Computed values

Compound; System; Method; Remark; Quadrupole coupling C_Q of ¹⁷O [MHz]; Field-gradient asymmetry η
amorphous InGaZnO4 of low density (5.53 g/cm³); "O atom (bonded to 1 In and 2 Ga; 2.89 Å from the defect) at an O vacancy holding one H (charge -1; as H on metal; the missing O was bonded to 1 In, 1 Ga and 1 Zn; nearest metals Ga at 1.8 Å, Zn at 1.9 Å, In at 2.6 Å, Ga at 2.8 Å and Ga at 3.4 Å)"; r2SCAN meta-GGA; "such values missed their lab check; a learned potential made the glass; metals trap two of the electrons, and in HSE06 such forms are almost never as stable as charge +1"; 6.13; 0.14